Computed values

Ge4Te3Se, sheet by WC (remark: doubtful: it includes the strain energy of another functional's geometry) → mixing energy relative to isostructural GeSe and GeTe sheets 8.261 meV/atom